formula  space group  system  functional  result
Zr6CrSb2  P-62m  -1% uniaxial strain along [1-100]  DFT (PBEsol)  electronic density of states near the Fermi level (within about 0.2 eV) 0.887 states/eV per atom; strain energy per atom 0.726 meV/atom; uniaxial stress (tension positive) -1.139 GPa
GeSnC  I41md  -  hybrid DFT (HSE06)  electronic density of states near the Fermi level (within about 0.2 eV) 0.211 states/eV per atom
CaAu5Si2  Immm  -  revTPSS  electronic density of states near the Fermi level (within about 0.2 eV) 0.316 states/eV per atom
IrCu2Al3  P-3m1, no. 164  -  DFT (PBEsol)  electronic density of states near the Fermi level (within about 0.2 eV) 0.268 states/eV per atom